[r2SCAN+U] Ba2La2Co4O11 [No. 65]: E_f = -2.28 eV per atom
[r2SCAN meta-GGA] LiAuS2 [P-1]: average volume per atom = 19.4 Å^3/atom
[DFT (PBE)] BaPdSe2 [I-42d]: E_f = -1.08 eV per atom
[r2SCAN+U] CoFe4GaO8 [No. 160]: max. atomic moment = 4.00 μB, μ_0M_s = 0.62 T, energy gain of the FM state over the most stable alternative spin configuration = -83 meV per magnetic atom
[r2SCAN meta-GGA] EuPdH3 [No. 221]: mass per unit volume = 7.98 g/cm3, cohesive energy = 3.25 eV per atom, D(EF) = 0.26 per eV per atom
[DFT (PBE)] Rb2Zn3S4 [No. 72]: E_f = -0.97 eV per atom
[r2SCAN+rVV10] magnesium selenide [No. 212]: mass per unit volume = 2.02 g/cm3, energy above the convex hull of competing phases = 509 meV/atom, cohesive energy = 3.22 eV per atom; vs measured: MgSe (phase not stated): cohesive energy = 662 kJ/mol, or 3.43 eV per atom (heats of formation); MgSe (rock salt, Fm-3m): density = 4.21 g/cm³
[DFT (PBE)] Cs3CuO3 [No. 189]: E_f = -0.96 eV per atom
[diffusion Monte Carlo on cohesion (with LDA's fixed nodes, against r2SCAN+rVV10)] C2H9N5Cl2 [No. 14]: diffusion Monte Carlo correction to the cohesive energy = -0.01 eV per atom
[DFT (PBE)] Pt8B7 [No. 8]: E_f = -0.15 eV per atom
[DFT (PBE)] BaSn2 [No. 11], ISPIN = 1: computed bandgap = 0.29 eV
[HSE06 hybrid DFT] K2LiGaN2 [No. 72]: computed smallest valence-to-conduction band separation at the same k-point = 2.63 eV